Calculated properties

PBEsol gives RbCdYF6 (space group P312) a Voigt–Reuss–Hill shear modulus of 10.06 GPa, a Young's modulus (Voigt–Reuss–Hill average) of 26.58 GPa, an elastic stiffness constant C11 of 56.14 GPa, an elastic stiffness constant C12 of 34.29 GPa and an elastic stiffness constant C13 of 16.29 GPa.
r2SCAN predicts that the yttrium scandium indium selenide YSc2In3Se6 (space group #12) has a volume per atom of 26.5 Å3/atom.
MACE-MPA-0 (machine-learned potential) gives BaIn2Te2Se2 (space group C2) an incompressibility of 21 GPa.
HSE06 predicts that Au4PdSn3 (space group Pmm2) has a formation enthalpy of -0.08 eV per atom.
PBEsol gives PdPtAuCu2 intermetallic (space group #8) (under an applied pressure of 5 GPa) an average DOS within approximately ±0.2 eV of the Fermi level of 0.450 states/eV per atom.
r2SCAN gives the calcium oxide CaO2 (space group #71) (under an applied pressure of 10 GPa) a largest Ca–ligand distance in the first coordination shell of 2.355 Å and a volume change of -7.870 %.
r2SCAN predicts that Na2LiSe3 (space group Cm) has a theoretical density of 3.144 g cm⁻³, a mean nearest-neighbor separation of 2.608 Å, an a-axis length of 8.143 Å, a b lattice parameter of 15.18 Å, a c of 5.652 Å and a β angle of the conventional unit cell of 118.8 deg.
LDA gives Cu2Ga2SeTe3 (space group C2) a calculated energy band gap of 0.32 eV.
r2SCAN predicts that the calcium palladium oxide CaPdO3 (space group #12) has a static k value of 20.5.
r2SCAN predicts that ordered CuGa0.5In1.5 (space group #115) has a room-temperature resistivity of 6.5 uOhm cm.
HSE06+D3(BJ) gives SnNbS2Se2 (space group #187) (under an applied pressure of 2 GPa) an average DOS within approximately ±0.2 eV of the Fermi level of 0.414 states/eV per atom.
HISS gives Ga2NAs (space group #156) ((0001) biaxial strain, ε = -1%) an average DOS within approximately ±0.2 eV of the Fermi level of 0.071 states/eV per atom, an E(ε) − E(0) of 2.505 meV per atom and an average in-plane stress (σxx + σyy)/2 (tensile > 0) of -2.464 GPa.
LDA predicts that CsBrCl2 (space group P63/mmc) has a volume per atom of 45.8 Å3/atom.
TM predicts that ordered W1.5Mo0.5AlC (space group #156) has an average DOS within approximately ±0.2 eV of the Fermi level of 0.591 states/eV per atom.
HSE06 gives CuIn2 intermetallic (space group #166) a volume per atom of 21.3 Å3/atom.
MACE-MPA-0 (machine-learned potential) gives Li2AgBiS4 (space group I-42m) (remark: without LO-TO splitting) an ω_max(Γ) of 369 1/cm.